Calculated properties

Calculations on Y2Pt3Ge (space group R-3m) with r2SCAN meta-GGA yield an absorption cross section per unit volume of a small sphere in water from 400 to 700 nm of 19 μm²/μm³ and an absorption cross section per unit volume of a small sphere in water from 700 to 1350 nm of 4.4 μm²/μm³.